First-principles data

At the rev-vdW-DF2//r2SCAN+rVV10 level, the reaction O-H* + HfCl4 → O-HfCl3* + HCl at a full inhibitor layer of (dimethylamino)trimethylsilane (bound by SiMe3(NMe2) + H* → SiC3H9* + C2H7N; 3.1 per nm²) on hydroxylated monoclinic HfO₂(-111) slab with a terminal OH density of 2.3 nm⁻² and a bridging OH density of 2.3 nm⁻² (slab cell with a surface area of 1.31 nm²) (remark: not checked against measurements; a higher saddle may lie on the way; an unconfirmed saddle) shows a transition-state energy (relative to the separated reactants) of 2.79 eV, an activation barrier (from the adsorbed state) of 3.08 eV and a shift of the transition-state energy by the inhibitor (inhibited less uninhibited surface, each at its best site) of 4.76 eV. At the optB88-vdW//r2SCAN+rVV10 level, MoOCl4 adsorbed on a full inhibitor layer of 3-hexyne (bound by hexyne → C6H9* + ½ H2; 2.8 per nm²), less one molecule per cell, on clean TiN(100) (slab cell with a surface area of 1.78 nm²) (remark: not checked against measurements; its electronic state is in doubt) shows a molecular adsorption energy (negative if bound) of -4.69 eV. According to transition-state theory on optB88-vdW//r2SCAN+rVV10, the reaction TiBr4 → TiBr4* (between the inhibitors) at a full inhibitor layer of (dimethylamino)trimethylsilane (bound by SiMe3(NMe2) → SiC5H14N* + ½ H2; 1.9 per nm²) on bare ruthenium(0001) (lateral cell area 1.57 nm², under 10 Pa of gas) (remark: not checked against measurements; from a constrained structure, not a true saddle; other bonds change too; the adsorbed precursor is ionized, so this holds only at about one per cell; the inhibitors move aside, over an unknown barrier; the product can fall back, so it assumes a further step that takes 1 s; the top may be a constrained point on the way into the layer; with estimated vibrations) has a log10 of the net rate per site in s⁻¹, ignoring competing reactions (250 °C) of 4.1, a log10 of the net rate per site in s⁻¹, ignoring competing reactions (400 °C) of 2.9 and a log10 of the net rate per site in s⁻¹, ignoring competing reactions (550 °C) of 0.0. According to optB88-vdW//r2SCAN+rVV10, the reaction O-H* + Cu(dmap)2 → O-Cu(dmap)* + Hdmap (Cu(dmap)2 = bis(1-dimethylamino-2-propoxo)copper) on methylated amorphous SiO2 (a model of SiOCH), with 2.8 Si-CH3 and 1.4 OH per nm² (1.45 nm² cell) (remark: r2SCAN+rVV10 missed its lab check on barriers; one patch of a glass that a learned potential made; the slab may have a lower form) has an activation barrier (from the adsorbed state) of 0.42 eV and a transition-state energy (relative to the separated reactants) of -1.24 eV.